Crystal & Symmetry & Theory & Volume [Å3/atom] \\
\hline
Ba2CaS3 & P-3m1 & PBEsol & 28.4 \\